Calculated properties

[r2SCAN+rVV10] α-cristobalite SiO₂(101) surface with 4.9 single silanol groups per nm², band of the Si-O stretch of OH bonded to Hf and Si (one mode per cell) at the reacting site after the step Ta-O-H* + HfCl4 → Ta-O-HfCl3* + HCl (earlier: TaCl5 binds at O-H and loses Cl as HCl, then H2O replaces the grafted group's Cl with OH, releasing HCl (four times)), 1.6 nm² cell (remark: such values missed their lab check in r2SCAN+rVV10; the product may have lower forms): wave number (harmonic) = 853 cm-1, harmonic wavenumber with deuterium substituted for hydrogen = 855 cm-1
[DD-PBE0 on HSE06 geometries] ferroelectric orthorhombic HfO₂, substitutional Al impurity at the Hf site complexed with a substitutional Si impurity at the Hf site (Al_Hf–Si_Hf), charge 0, spin 1/2, about C1 symmetry, nucleus: O with 1 Al at 1.95 Å and 2 Hf at 2.25 to 2.41 Å, with the most spin (remark: a lower, rearranged state exists; the electron may be partly the host's own): ¹⁷O isotropic hyperfine coupling constant = -46.7 MHz, anisotropic ¹⁷O hyperfine coupling constant b (A∥ = a + 2b) = -116 MHz, quadrupolar coupling constant χ of oxygen-17 = -11.6 MHz, net unpaired spin inside the atomic Voronoi polyhedron = 0.745 electrons
[DFT (r2SCAN)] hexagonal La2O3 [P-3m1], Ti on La's site, net spin 1 μB at charge +2 and 0 μB at charge +1 (remark: one charge would lose its carrier to a band): mass-weighted displacement ΔQ between charge states +2 and +1 = 2.94 amu^½ Å, largest single-atom relaxation between charge states +2 and +1 = 0.13 angstrom
[HISS] α-Al2O3 [R-3c], As on O's site, net spin 0 μB at charge +1 and 1 μB at charge 0 (remark: this method missed its lab check): ε(+/0) − Ev = 4.45 eV, Ec − ε(+/0) = 4.99 eV